formula, symmetry, system, theory, remark, result
orthorhombic Co2Ga3Sr, Cmcm, -, PBEsol, -, DOS within ~0.4 eV of E_F 0.729 states/eV per atom
Ru6CoCuAl8, P4/mmm, "Au substituting for Co, 1 in 4", PBEsol, -, DOS within ~0.4 eV of E_F 0.585 states/eV per atom
monoclinic Rh2W, P2_1/m, -, r2SCAN+SOC, -, DOS within ~0.4 eV of E_F 0.683 states/eV per atom
PtPd2Te6, P-3m1, "I substituting for Te (site 2 of 3), 1 in 24", v2-sregTM, -, DOS within ~0.4 eV of E_F 0.465 states/eV per atom
NbMoCo4, P-6m2, -, r2SCAN, "doubtful: the cells may be in different spin or electronic states, so their differences needn't come from the stated change", DOS within ~0.4 eV of E_F 1.457 states/eV per atom
Ge2Te3, -, "substitutional Al impurity at the Ge site (Al_Ge) (4-fold site) in a sheet, 3.57% Al", r2SCAN, -, DOS within ~0.4 eV of E_F 0.423 states/eV per atom
hexagonal S8TaV2W, P-6m2, "substitutional Cl impurity at the S site (Cl_S) (site 4 of 4), 1 in 24", MS0, -, DOS within ~0.4 eV of E_F 0.402 states/eV per atom; spin polarization around the Fermi energy 6.15 %; cell spin magnetic moment 7.512 μB; largest local magnetic moment (spin contribution) 1.170 μB
tetragonal Sr4Zn, I4/mmm, "substitutional Cu impurity at the Zn site (Cu_Zn), 1 in 5", r2SCAN, -, DOS within ~0.4 eV of E_F 1.037 states/eV per atom
Ba2Rh5Ge4, Fmmm, "neutral Rh-on-Ge antisite, 33-atom cell", HSE06, -, DOS within ~0.4 eV of E_F 0.304 states/eV per atom
hexagonal Cu2LaNi, P6_3/mmc, "substitutional Y impurity at the La site (Y_La), 12.5% Y", PBEsol, -, DOS within ~0.4 eV of E_F 0.709 states/eV per atom
tetragonal Ag6SbSn, P4/mmm, -, rMS-RPBEl, -, DOS within ~0.4 eV of E_F 0.278 states/eV per atom
Ba2FeTaO6, P4/mmm, "N substituting for O (next to 2 Ta), 1 in 24", AM05, not the ground state, DOS within ~0.4 eV of E_F 0.218 states/eV per atom; spin polarization around the Fermi energy -33.05 %; largest local magnetic moment (spin contribution) 3.342 μB
hexagonal CrGaMg14, P-6m2, "neutral vacant Mg site (Va_Mg) (next to 2 Ga and 10 Mg), 32-atom cell", PBEsol, -, DOS within ~0.4 eV of E_F 0.429 states/eV per atom; spin polarization around the Fermi energy -7.04 %; largest local magnetic moment (spin contribution) 3.871 μB
tetragonal BaGa3In4, P4/mmm, "neutral vacant In site (Va_In), 32-atom cell", r2SCAN+D4+SOC, -, DOS within ~0.4 eV of E_F 0.302 states/eV per atom
orthorhombic B2CY, Pbam, -, HSE12s, -, DOS within ~0.4 eV of E_F 0.167 states/eV per atom
hexagonal P3Ti5, P6_3/mcm, "neutral vacant Ti site (Va_Ti) (8-fold site), 32-atom cell", LDA, -, DOS within ~0.4 eV of E_F 0.866 states/eV per atom